WOCl4 + NH3 → W(NH2)(OH)Cl4 (addition, gas phase) by ωB97M-V//ωB97X-D3(BJ) (remark: not checked against measurements) → H(products) − H(reactants) at 298 K 35.7 kJ mol⁻¹, ΔG of reaction at 100 °C and 1 bar 89.9 kJ mol⁻¹, ΔG of reaction at 200 °C and 1 bar 104.3 kJ mol⁻¹, ΔG of reaction at 300 °C and 1 bar 118.4 kJ mol⁻¹, ΔG of reaction at 400 °C and 1 bar 132.2 kJ mol⁻¹
Si-Si bond cleavage in Si(OH)3-SiH3 (a cluster model of silicon) by HF2⁻ in aqueous solution, 1 further explicit water, etchant at 1 mol/L, associative path by ωB97M-V/C-PCM//B3LYP-D4 (remark: this method missed its lab check; the change with temperature is unreliable; with so few waters the separated reactants lie too high, so the etchant seems too reactive) → log10 of the per-bond transition state theory rate in s⁻¹ at 80 °C in 1 M etchant 4.8
Al2O3 film on the GaN(0001) substrate, Al atom (bonded to 4 O at 1.86 to 2.05 Å; 1.7 Å from the defect's centre; 4.1 Å into the amorphous Al2O3 from the interface at the Ga face (0001) of GaN) at an O vacancy (charge 0; 3.6 Å into the amorphous Al2O3 from the interface at the Ga face (0001) of GaN) in a stack by r²SCAN ΔSCF on HSE06 geometries (remark: atoms' shifts narrowly missed their lab check; one small model of the interface; the glass has partly ordered; the frozen core made Al's shifts 12% off in test molecules) → ΔBE(Al 2p) vs. the interior mean of defect-free amorphous Al2O3 -0.99 eV
H/Si(110) surface, H-covered everywhere but the reaction site, reaction SiHCl(g) → SiHCl* (addition to dangling bonds; the Si atom bridges the two sites) at two bonded surface atoms (bare Si and bare Si), A = 1.25 nm² per surface cell by r²SCAN+rVV10 → d(Si–Si) in the product, shorter of two new bonds 2.32 angstrom, product r(Si–Si), max of 2 new bonds 2.33 angstrom
rutile TiO2 codoped with 1 Al_Ti and 1 F_O per 8 f.u., lowest-energy config. found, fully strained (101) epi film on SnO2, SG P1 by PBEsol (remark: not checked against measurements; for one orientation of the dopants) → softest optical mode frequency at Γ (24 atoms per cell, LO-TO splitting not included) 59 cm^-1, maximum zone-center optical frequency ω_max for the 24-atom cell excluding LO-TO splitting 792 cm^-1
an isolated pair of neutral N and Tc atoms, lowest electronic state found, head-on collision, by centre-of-mass energy by scalar-relativistic Hartree-Fock (remark: not checked against measurements) → classical turning point at 3 eV 1.359 angstrom, classical turning point at 10 eV 1.188 angstrom, classical turning point at 30 eV 1.017 angstrom, classical turning point at 100 eV 0.817 angstrom, classical turning point at 300 eV 0.630 angstrom, classical turning point at 1000 eV 0.422 angstrom
cyclic fragment cyclo[CH2CH2CH2CH2CH2] adsorbed on the θ-CuAl2(001) surface with Al termination by rev-vdW-DF2 → ΔZPVE on adsorption -0.01 eV, net atoms-in-molecules (AIM) charge of the adsorbate -0.09 e, ΔΦ_ads at an area of 1.46 nm² per adsorbate -0.18 eV, highest harmonic vibrational frequency of the adsorbate 2992 cm^-1
MgO (magnesium monoxide), Mg-site Y by HSE06 → minimum Y–O interatomic distance in charge state +1 2.18 angstrom, yttrium displacement from the lattice site in the +1 charge state 0.00 angstrom